Simulation summary

S at the (11-21)[1-100] symmetric tilt boundary in hexagonal close-packed Ru, occupying Ru lattice sites, 2.39 solutes per nm² by r²SCAN -> shortest S-Ru distance 2.35 Å, Bader charge of the S solute -0.57 e, expansion normal to the boundary, relative to the clean one -0.02 Å
RuAl (CsCl structure) Σ3 (112)[1-10] STGB containing S substituted for Al, 4.59 at/nm² of solute by r²SCAN -> shortest S-Ru distance 2.30 Å, shortest S-Al distance 2.78 Å, Bader charge of the S solute -0.65 e, expansion normal to the boundary, relative to the clean one 0.00 Å